First-principles data

LDA predicts that LaMo2C2 [I4/mmm] has a density of states within about 0.4 eV of the Fermi level of 0.521 states/eV per atom.
HSE06 gives RhYC$_{2}$ [C2, #5] a density of states within about 0.4 eV of the Fermi level of 0.127 states/eV per atom.
SOGGA gives In$_{6}$Zn$_{3}$Hf$_{2}$La [C2/m, #12] a density of states within about 0.4 eV of the Fermi level of 0.347 states/eV per atom.
WC predicts that PdAgMn$_{4}$Nb$_{6}$ [I4/mmm, #139] has a density of states within about 0.4 eV of the Fermi level of 0.750 states/eV per atom.
r2SCAN gives tantalum(IV) fluoride (TaF$_{4}$) [Fmmm, #69] a density of states within about 0.4 eV of the Fermi level of 0.459 states/eV per atom.
HSE06 gives Ag$_{3}$Ti [P6$_{3}$/mmc, #194] a density of states within about 0.4 eV of the Fermi level of 0.485 states/eV per atom, a spin polarisation near the Fermi level of 23.88 % and a largest spin moment on one atom of 1.565 μB.
MS0 gives DyPtSb [F-43m] a density of states within about 0.4 eV of the Fermi level of 1.476 states/eV per atom, a spin polarisation near the Fermi level of -89.65 % and a largest spin moment on one atom of 4.697 μB.
LDA gives Ba6In2ON [Fm-3m] a density of states within about 0.4 eV of the Fermi level of 0.853 states/eV per atom, a shear modulus (Hill average) of 18.26 GPa, a Young's modulus (Hill average) of 47.59 GPa, a highest zone-centre vibration of the computed cell of 315.4 cm⁻¹, a Poisson's ratio (Hill average) of 0.303 and a longitudinal speed of sound in a polycrystal of 3.367 km/s.
PBEsol gives LaCeNi2O6 [R32] (remark: doubtful: the average over energy may be far from the value at the Fermi level itself, and can even change the other way) a density of states within about 0.4 eV of the Fermi level of 1.262 states/eV per atom.
PBEsol gives Zr$_{6}$C [P$\bar{3}$1m, #162] a density of states within about 0.4 eV of the Fermi level of 1.032 states/eV per atom, a shear modulus (Hill average) of 47.85 GPa, a Young's modulus (Hill average) of 124.9 GPa, an elastic constant C11 of 177.9 GPa, an elastic constant C12 of 69.62 GPa and an elastic constant C13 of 73.48 GPa.
revTPSS gives WNb$_{3}$ [Pm$\bar{3}$n, #223] a density of states within about 0.4 eV of the Fermi level of 1.181 states/eV per atom and an energy of mixing from W and Nb in the Pm-3n structure of 0.384 meV/atom.
r2SCAN gives GaZn$_{3}$N$_{4}$ [P$\bar{4}$3m, #215] a density of states within about 0.4 eV of the Fermi level of 0.591 states/eV per atom, a highest zone-centre vibration of the computed cell of 622.7 cm⁻¹ and an energy of mixing from ZnN and GaN in the F-43m structure of 9.777 meV/atom.
LDA predicts that PtMn$_{3}$ [P4mm, #99] (remark: not the ground state) has a density of states within about 0.4 eV of the Fermi level of 1.193 states/eV per atom and a largest spin moment on one atom of 0.000 μB. When PtMn3 (Cu3Au type, Pm-3m) is measured, the ordered moment is 3 μB (for Mn, 77 K, atomically ordered).
PBEsol predicts that V2AlZn5 [C222] has a density of states within about 0.4 eV of the Fermi level of 0.737 states/eV per atom, a spin polarisation near the Fermi level of -5.04 %, a highest zone-centre vibration of the computed cell of 295.4 cm⁻¹ and a largest spin moment on one atom of 1.793 μB.
BLYP predicts that RuTa [Pmmn, #59] (on the lattice of MoRu) has a density of states within about 0.4 eV of the Fermi level of 1.068 states/eV per atom.
r2SCAN predicts that Zr$_{2}$PSe$_{2}$ [C2/m, #12] has a density of states within about 0.4 eV of the Fermi level of 0.305 states/eV per atom.